Calculations on LuCuO3 (Pbcm, #57) with DFT (r2SCAN) yield a longest Lu bond length in the first coordination shell of 2.448 Å.